When interstitial oxygen in amorphous InGaZnO$_4$ quenched at 3 K/ps (at a site where it rests at charge 0 as a peroxide ion, with O bonded to Ga at 1.93 Å, Ga at 1.94 Å, and O bonded to In at 2.25 Å, Zn at 2.38 Å, Fermi level at the conduction band minimum, against ½O2) is calculated with DD-PBE0 (remark: a learned potential made the glass; not checked against measurements, and a related check on crystals missed; one site in one model), the defect formation energy, q = 0 is 1.02 eV and the defect formation energy, q = -2 is -1.40 eV.
We ran RPBE//rev-vdW-DF2 on SiClI$_2$(ads) on IrSi(011) (b < a < c setting) with outermost Si layer (remark: the same calculation in rev-vdW-DF2 missed its lab check; some starts fell apart, so it may be short-lived) and found that its formation energy with HCl(g), SiH$_4$(g), HI(g) and H$_2$(g) as reference species is -2.76 eV.
When chain-C6 adsorbed on Rh(211) (chain-C6: a chain of bare carbon atoms) is calculated with rev-vdW-DF2 (remark: this method missed its lab check), the reaction energy of formation from gaseous CH$_4$ and gaseous H$_2$ is 8.74 eV.
When V_Ta in a-Ta$_4$N (mean over sites) is calculated with PBEsol on r2SCAN geometries (remark: not checked against measurements; a learned potential made the glass; sites were chosen for an easy hop of the host's atom), the defect formation energy with the Ta chemical potential taken from bulk Ta is 3.15 eV.
When interstitial H near the interface of amorphous SiO2 on amorphous InGaZnO4 (1.9 Å into the amorphous InGaZnO4 from interface 2, bonded to 1 O at charge +1, bonded to 1 O at charge -1, Fermi level at the VBM of amorphous InGaZnO4, against H2 molecules) is calculated with HISS (remark: one site in one model; not checked against measurements), the formation energy (q = +1) is -3.58 eV.
When the bcc W(211) surface vacancy (in a larger cell of 165 sites, ideal cut) is calculated with DFT (PBEsol) (remark: not checked against measurements), the E$_f$ (relative to bulk) is 1.12 eV.
We ran RPBE//rev-vdW-DF2 on Rh(CH$_2$CHCH$_2$)(CO) on MnP-type RhSi(011), Si-terminated, in the b < a < c axis setting (remark: the same calculation in rev-vdW-DF2 missed its lab check) and found that its formation energy taking Rh(s), CH$_4$(g), H$_2$O(g) and H$_2$(g) as the reference states is 4.37 eV.
We ran r2SCAN+rVV10//rev-vdW-DF2 on CHOH adsorbed on the Co/Si termination of CoSi(100) (remark: the same calculation in rev-vdW-DF2 missed its lab check; the slab's lower magnetic state isn't used) and found that its reaction energy to form it from the gases CH$_4$, H$_2$O and H$_2$ is 1.45 eV.